DFT results

[DFT (r2SCAN)] Ga4AuAg2Sr (I4/mmm, no. 139), +3.6% uniaxial strain along [001], other dimensions held: density of states within about 0.4 eV of the Fermi level = 0.384 states/eV per atom, uniaxial stress, positive in tension = 3.084 GPa
[EV93] BiMn2Na3O6 (C2, no. 5), +2.25% biaxial strain in the (001) plane: electron effective mass = 1.70 m_e
[DFT (r2SCAN)] K2Cu (P6/mmm): formation energy = 0.54 eV/atom
[rev-vdW-DF2] GaBr2I (C2/m): formation energy = -0.94 eV/atom
[DFT-LDA] CS14 (R-3m, no. 166), at 1 GPa (remark: without LO-TO splitting): highest zone-center phonon = 1531 cm-1
[DFT (r2SCAN)] ZrRuSi (P-62m), +3% uniaxial strain along [11-20] (remark: doubtful: the k-mesh, or the interpolation on it, may be too coarse): reflectance at 589 nm = 53.21 %, refractive index at 589 nm = 4.169, extinction coefficient at 589 nm = 2.987
[DFT (r2SCAN)] MgPbAsO4F (C2/c, no. 15): hole mass (harmonic mean over directions) = 1.853 m_e
[r2SCAN+SOC] VIr3Ga2 (P4/mmm), at 5 GPa: volume = 13.5 Å³/atom
[DFT (PBEsol)] MnCo5Ga6 (Cmmm): magnetic moment = 0.06 μB/atom
[SevenNet-l3i5 (machine-learned potential)] Ba2Sr2Sb2O (I4/mmm): formation energy = -1.61 eV/atom
[PET-OMat-S (machine-learned potential)] Cs2VCl5Br (I4mm): bulk modulus = 8 GPa
[DFT (PBEsol)] Os2TaMg (P4/mmm, no. 123): density of states within about 0.2 eV of the Fermi level = 0.650 states/eV per atom, mean Fermi velocity = 4.430 10⁵ m/s, shear modulus (Hill average) = 106.8 GPa, Young's modulus (Hill average) = 274.9 GPa, elastic constant C11 = 377.2 GPa, elastic constant C12 = 174.3 GPa
[DFT (r2SCAN)] Cu3CdO4 (R-3m, no. 166): density = 7.504 g/cm³, mean distance to the nearest neighbour = 2.133 Å, lattice constant a = 3.064 Å, lattice constant c = 29.96 Å, mean distance from the Cu site to its 6 nearest neighbours = 2.116 Å
[DFT (PBEsol)] Al3ZnAsSe4 (P1, no. 1): hole mass (harmonic mean over directions) = 0.380 m_e
[rev-vdW-DF2] V2TaS3Se3 (Cm, no. 8): mean distance from the V site to its 6 nearest neighbours = 2.453 Å
[GAM] Mg3Cd3S4Se2 (P3m1), +3% biaxial strain in the (0001) plane: volume = 27.4 Å³/atom
[DFT (PBEsol)] Mg4Zn2S3Te3 (P3m1): density = 3.753 g/cm³, mean distance to the nearest neighbour = 2.469 Å, lattice constant a = 4.194 Å, lattice constant c = 20.54 Å, mean distance from the Mg site to its 4 nearest neighbours = 2.593 Å
[MS1] IrRuO4 (Pmn2_1, no. 31), -1.2% biaxial strain in the (001) plane: volume = 10.5 Å³/atom
[PBEsol+SOC] MnBa2O3 (P-3m1, no. 164): magnetic moment = 0.83 μB/atom
[WC] MoNbN2 (R-3m, no. 166), at 12 GPa: density of states within about 0.2 eV of the Fermi level = 0.646 states/eV per atom, mean Fermi velocity = 5.476 10⁵ m/s
[hybrid DFT (HSE06)] Nb3Au2 (I4/mmm) (remark: doubtful: it includes the strain energy of another functional's geometry): formation energy = -0.18 eV/atom
[DFT (PBEsol)] Y2ScAlN4 (Pmmm): electron effective mass = 0.19 m_e
[PET-MAD-S 1.6 (machine-learned potential)] ZnMgCd6S6Se2 (Fmm2, no. 42), +3.6% biaxial strain in the (010) plane, other dimensions held: energy relative to the unstrained cell = 25.01 meV/atom, mean in-plane stress, positive in tension = 4.123 GPa
[hybrid DFT (HSE06)] TlNO2 (P3_121, no. 152), -1.2% biaxial strain in the (0001) plane: strain normal to the (0001) plane = 1.193 %